Calculated properties

Compound & Symmetry & Case & Theory & Theoretical smallest direct gap [eV] & experiment \\
\hline
zircon-type ZrSiO$_{4}$ & - & +0.75% biaxial strain parallel to (001) & HSE06@PBE & 7.115 & - \\
K$_{3}$ClI$_{2}$ & P-3m1, no. 164 & under biaxial strain of +2.4% in the (11-20) plane, other dimensions fixed & r²SCAN & 4.304 & - \\
tetragonal barium titanate & - & -2% axial strain in the [100] direction & GW (G₀W₀@PBE) & 3.939 & unstrained BaTiO3 (P4mm): smallest direct gap 3.05 eV (298 K, optical absorption) \\
LiBiSn$_{2}$O$_{6}$ & R3, no. 146 & under 8 GPa pressure & RPBE & 2.868 & - \\